Computed values

## W2Y2O9 in P21/c
r2SCAN results
Y 4d orbital occupancy per atom: 1.1
band center ε_4d − E_VBM of occupied Y states: -3.08 eV
W 5d orbital occupancy per atom: 3.0
band center ε_5d − E_VBM of occupied W states: -4.30 eV
O 2p orbital occupancy per atom: 4.8
band center ε_2p − E_VBM of occupied O states: -2.42 eV

## SrCs2As2O7 in C2/c
r2SCAN results
O 2p orbital occupancy per atom: 5.1
band center ε_2p − E_VBM of occupied O states: -1.60 eV

## InCrB2O6 in R-3
r2SCAN+U results
In 5s orbital occupancy per atom: 0.5
band center ε_5s − E_VBM of occupied In states: -6.13 eV
In 5p orbital occupancy per atom: 0.7
band center ε_5p − E_VBM of occupied In states: -4.61 eV
Cr 3d orbital occupancy per atom: 4.0
band center ε_3d − E_VBM of occupied Cr states: -2.03 eV

## Al2Au2Ag in P4/mbm
r2SCAN results
Ag 4d orbital occupancy per atom: 9.8
occupied Ag 4d band center relative to the Fermi level: -5.12 eV
Au 5d orbital occupancy per atom: 9.6
occupied Au 5d band center relative to the Fermi level: -6.15 eV
Al 3p orbital occupancy per atom: 2.4
occupied Al 3p band center relative to the Fermi level: -4.71 eV

## Co2Fe3NbP6O24 in R3
r2SCAN+U results
P 3p orbital occupancy per atom: 1.0
band center ε_3p − E_VBM of occupied P states: -5.30 eV
O 2p orbital occupancy per atom: 5.1
band center ε_2p − E_VBM of occupied O states: -3.11 eV

## Na4SiS4 in P-421c
r2SCAN results
Si 3p orbital occupancy per atom: 2.2
S 3p orbital occupancy per atom: 5.0
band center ε_3p − E_VBM of occupied S states: -1.62 eV

## Ru3UCs2O12 in R-3m
r2SCAN results
Cs 5p orbital occupancy per atom: 5.9
occupied Cs 5p band center relative to the Fermi level: -7.00 eV
U 6d orbital occupancy per atom: 1.7
occupied U 6d band center relative to the Fermi level: -3.92 eV
U 5f orbital occupancy per atom: 2.5
occupied U 5f band center relative to the Fermi level: -2.43 eV

## GaRh3 in Pmmn
r2SCAN results
Rh 4d orbital occupancy per atom: 8.2
occupied Rh 4d band center relative to the Fermi level: -2.88 eV
Ga 4s orbital occupancy per atom: 1.1
occupied Ga 4s band center relative to the Fermi level: -7.52 eV
Ga 4p orbital occupancy per atom: 2.1
occupied Ga 4p band center relative to the Fermi level: -4.13 eV